Calculated properties

A copper interstitial defect in cubic gallium(III) phosphide was studied in r2SCAN with HSE06 band edges (remark: a lower state may be missing), where its most positive stable charge equals 1 e and its lowest stable charge state equals 0.00 e. Within RPA@PBEsol//r2SCAN+rVV10, AlMe2Cl adsorbed on 4H-SiC(0001), with one H on each top Si atom (molecular adsorbate, areal density 1.02 nm⁻²) (remark: not checked against measurements; counts from the monomer, though the vapour can be largely dimers) is found to have a ΔE_ads (negative means binding) of -0.25 eV. Within RPBE//rev-vdW-DF2, the reaction CH3C(O)CHCHCHCH* + O* → CH2C(O)CHCHCHCH* + OH* on the Rh(111) surface (remark: not checked against measurements) is found to have a reaction energy with each species adsorbed separately of 0.16 eV. Within rev-vdW-DF2//r2SCAN+rVV10, single N atom adsorbed on an a-Al2O3 slab bearing 7.2 OH per square nanometre (coverage 0.90 per nm², reacted: NH (with H from the surface, on O)) (remark: not checked against measurements; one small patch, and a learned potential made the glass; the surface is metastable, as it has a lower form; other products may be lower) is found to have a reactive adsorption energy from the gas (negative if exothermic) of -2.56 eV.